crystal & system & theory & remark & shift of the top interface's electron barrier from the stoichiometric interface's [eV] \\
\hline
shorted MIM capacitor with a wurtzite Al0.67Sc0.33N(0001) dielectric and Mo(110) electrodes & 8 cation planes thick, ordered alloy with zigzag chains of the rarer cation, bcc Mo strained to fit the film, abrupt single-domain model, with 1 N removed and 1 O added for each outermost cation at its top interface, polarized away from the top interface & LDA on r2SCAN+rVV10 geometries & not checked against measurements & -0.07 \\